DFT results

Crystal  Symmetry  Case  Theory  Remark  Substitution energy [eV]
Ti6Ir7Al16  Fm-3m  Pd substituting for Ir (site 1 of 2), 1 in 7  PBEsol  -  0.04
MgZr₂In  P4/mmm  Mg-site Pb (PbMg), 1 in 8  r2SCAN+SOC  doubtful: it includes the strain energy of another functional's geometry  -0.43
HfGa2-type TiAl₂  -  Ti-site Ni (NiTi), 1 in 8  PET-OMat-S (machine-learned potential)  -  0.84
Sn₄GeSi₇  P1  Sn-site Ga (GaSn) (site 2 of 4), 1 in 12  r2SCAN  -  -0.41